First-principles data

[HSE06] Rb2MoO2S2 (C2/c), (001) surface, 4.2 Å film: VBM depth below vacuum = 6.08 eV
[HSE06] (001) LuVO3 surface (Pnma), thickness t = 7.7 Å: VBM depth below vacuum = 4.60 eV
[WC] CdSn4Se5 (I4/m), (100) surface, 14.0 Å film: VBM depth below vacuum = 4.24 eV
[PBEsol] (100) ordered Mg0.5Cd0.25Zn0.25Se surface (I-42m), thickness t = 5.9 Å: VBM depth below vacuum = 5.76 eV
[r2SCAN] (11-20) GdZnPO surface (R-3m), thickness t = 7.8 Å: VBM depth below vacuum = 4.21 eV
[r2SCAN] CaAlAsO (P63mc), (11-20) surface, 3.9 Å film: VBM depth below vacuum = 4.97 eV
[r2SCAN] (010) ordered Hg0.2Zn0.8S0.6Te0.4 surface (Cm), thickness t = 6.1 Å: VBM depth below vacuum = 5.80 eV
[PBEsol] (010) ordered AgTe0.5SSe0.5 surface (Cmc21), thickness t = 8.4 Å: VBM depth below vacuum = 5.18 eV
[PBEsol] Zn2SeTe (Cm), (010) surface, 4.1 Å film: VBM depth below vacuum = 5.56 eV
[EV93] (100) MgHg2Se3 surface (Imm2), thickness t = 6.5 Å: VBM depth below vacuum = 5.24 eV
[HSE06] (11-20) HgGa4Sb4Te surface (R3m), thickness t = 8.7 Å: VBM depth below vacuum = 5.03 eV
[vdW-DF2] (100) CuIrS2 surface (P2/m), thickness t = 17.7 Å: VBM depth below vacuum = 3.95 eV
[optB88-vdW] (010) Tl2PdClBr3 surface (Amm2), thickness t = 15.2 Å: VBM depth below vacuum = 5.27 eV
[r2SCAN+rVV10] YHBrI (P-3m1), freestanding sheet, 2 ML: VBM depth below vacuum = 6.50 eV
[LDA] ordered Sb2S0.5Te2.5 (C2/m), freestanding sheet, thickness 1 layer: VBM depth below vacuum = 5.06 eV
[PBEsol] CdInSbSe, (11-20)-oriented film, ≈9-Å-thick layer with the outermost Sb substituted by Bi, indices in the ordered crystal's lattice basis: VBM depth below vacuum = 4.81 eV
[MS-B86bl] (11-20) SrAuAs surface (P-6m2), thickness t = 8.8 Å: VBM depth below vacuum = 3.21 eV
[r2SCAN+SOC] (100) Ba2ThS6 surface (P42/nmc), thickness t = 8.2 Å: VBM depth below vacuum = 4.38 eV
[r2SCAN+rVV10] MnRhCl6 (C2), freestanding sheet, thickness 1 layer: VBM depth below vacuum = 6.84 eV
[HISS+SOC] Cd2SnO4 (C2/m), (110) surface, 12.5 Å film: VBM depth below vacuum = 7.78 eV
[HSE06] (100) BaMgBiF surface (P4/nmm), thickness t = 13.9 Å: VBM depth below vacuum = 3.51 eV
[PBEsol+D3] (11-20) ordered In0.25Al0.75P0.5Sb0.5 surface (R3m), thickness t = 10.5 Å: VBM depth below vacuum = 4.94 eV
[HSE12] Pt3TeS2Se3 (Cm), freestanding sheet, 3 ML (remark: doubtful): VBM depth below vacuum = 4.90 eV
[HSE06] Cu2FeAlO4 (P-3m1), (11-20) surface, 4.2 Å film (remark: doubtful: the result may owe much to the strain of another method's geometry): VBM depth below vacuum = 5.27 eV
[r2SCAN] (10-10) In6N3PAs2 surface (P31m), thickness t = 5.8 Å: VBM depth below vacuum = 5.22 eV
[r2SCAN] (100) β-bismuth(III) fluoride surface, thickness t = 9.8 Å: VBM depth below vacuum = 7.71 eV
[PBEsol] TiSiO4 (Cmmm), (010) surface, 12.6 Å film: VBM depth below vacuum = 7.69 eV
[PBEsol] Ba2CaTeO6, (110)-oriented film, ≈12 Å thick, O → S substitution at the outermost O sites: VBM depth below vacuum = 4.88 eV
[r2SCAN] SrTeO4 (strontium tellurate), (100)-oriented film, approximately 8 Å thick: VBM depth below vacuum = 6.71 eV
[HISS+SOC] (110) ordered Cs0.2Rb0.8Br surface (I4/mmm), thickness t = 13.9 Å: VBM depth below vacuum = 6.79 eV
[WC] PbS2 (lead disulfide) (Pnnm), (001) facet, thickness t = 10.9 Å: VBM depth below vacuum = 4.23 eV
[PBEsol] (110) Cs5HF4 surface (I4/m), thickness t = 20.1 Å: VBM depth below vacuum = 3.01 eV